DFT results

LuGaF6 in R-3, (01-12) surface by DFT-r2SCAN -> surface formation energy 0.8 J/m2
rhombohedral MnHfW3O12 in R-3 by DFT-HSE06 -> computed energy band gap 4.2 eV
Ni6V2O9 in R-3 by r²SCAN+U -> computed Eg^dir 1.29 eV
hexagonal MoNiP2 in P63/mmc by DFT-r2SCAN -> volume 13 A^3/atom
La2GaAlO6 in R-3 by DFT-HSE06 -> computed Eg^dir 5.84 eV
half-Heusler TaFeSb in F-43m by r²SCAN+rVV10 -> elastic shear modulus 101 GPa, modulus of elasticity 259 GPa
orthorhombic K2PbI4 in Cmmm by r²SCAN, harmonic -> frequency of the lowest-lying optic mode at the Brillouin-zone centre (r²SCAN, imaginary taken as negative) 27 cm-1, maximum Γ-point phonon frequency ω_max (r²SCAN, no non-analytic term correction) 127 cm-1, minimum r2SCAN phonon frequency at cell-doubling zone-boundary points (negative if imaginary) -4 cm-1, highest phonon frequency calculated with r2SCAN 135 cm-1
CoPt2Sn3Te3 in Pca21 by DFT-r2SCAN -> volume 23 A^3/atom
Zr3V2Si3C in P63/mcm, (11-20) surface by DFT-PBEsol -> surface formation energy 2.4 J/m2
BaB2S in P4/mmm by r²SCAN+rVV10 -> elastic shear modulus 45 GPa, modulus of elasticity 112 GPa
rhombohedral thallium(I) hexafluorosilicate in R-3m by DFT-r2SCAN -> magnetic moment 0.0 μB per atom
monoclinic indium pyrosilicate(20-1) surface in C2/m by DFT-r2SCAN -> surface formation energy 1.2 J/m2
tetragonal Si39C41 in P-4 by DFT-r2SCAN -> computed energy band gap 1.7 eV
monoclinic LaMgSiO4F in C2/c by DFT-HSE06 -> computed Eg^dir 7.36 eV
Hf3SnO7 in P21/c by DD-r²SCANH with spin-orbit coupling -> DD-r2SCANH minimum direct gap minus fundamental gap 0.24 eV
rhombohedral HfZr2WC4 in R-3m by DFT-r2SCAN -> K0 273 GPa
orthorhombic FeNiGa6(110) surface in Pmn21 by r²SCAN+rVV10 -> WF 4.3 eV
Zn9In(CN2)10 in P1 by DFT-HSE06 -> computed energy band gap 2.8 eV
rhombohedral CaLaBiHfO6 in R3 by DFT-r2SCAN -> E_form -3.0 eV per atom
hexagonal NiMoN2 in P63/mmc by DFT-r2SCAN -> E_form -0.3 eV per atom
orthorhombic CoGaAl2 in Cmcm by DFT-r2SCAN -> K0 120 GPa
Hf2BC in Cmcm, neutral B vacancy by DFT-r2SCAN -> total magnetic moment change ΔM upon vacancy formation 0.00 μB
ZnBeSi2N4 in Pmc21 by DFT-HSE06 -> electron density-of-states effective mass (HSE06) 0.47 m_e, HSE06 Fermi surface complexity factor for electrons 0.9, HSE06 electron effective mass along the lightest direction 0.45 m_e, HSE06 electron effective mass along the heaviest direction 0.54 m_e, smallest HSE06-calculated vertical energy difference between the electron band and the next band near the CB edge 1.34 eV, assured HSE06 conduction-band complexity factor 0.9
orthorhombic KW3Te3 in Pnma by r²SCAN+rVV10 -> K0 35 GPa
RhTe2 in Pa-3, compare: structure by LDA against the same structure relaxed again -> LDA energy relative to the lower-energy structure reported for its trial 6 meV per atom
orthorhombic TmRhGe(101) surface in Pnma by DFT-r2SCAN (remark: on (101), nearest to Rh) -> r²SCAN co-adsorption energy of adjacent CH4 fragments -0.87 eV
CsCoGaRuO6 in C2221 by r²SCAN+rVV10 -> K0 65 GPa
monoclinic Ca14Ti13H2O39 in Pm by r²SCAN+U -> E_form -3.3 eV per atom
orthorhombic PmScO3 in Pnma, H(i) by DFT-r2SCAN (remark: 4f moments left out) -> interstitial hydrogen binding energy -2.85 eV, volume change on inserting one H atom 3.1 Å3, total magnetic moment of the cell with one extra H atom relative to the pristine cell 1 μB
rhombohedral Ca3CdZnAs2S2 in R3m, Va(S)^0 by r²SCAN+rVV10 -> total magnetic moment change ΔM upon vacancy formation 0.00 μB
tetragonal Na2Ni2Rh2AlSi3 in P4mm by r²SCAN+rVV10 -> crystal density 5.12 g/cm³, formation energy with respect to competing phases 118 meV per atom, cohesive energy per atom 4.67 eV per atom, density of states at the Fermi level 0.41 per eV per atom
orthorhombic Fe14Ni5Ge10 in Amm2 by DFT-r2SCAN (remark: the magnetic order is undecided) -> magnetic moment 0.5 μB per atom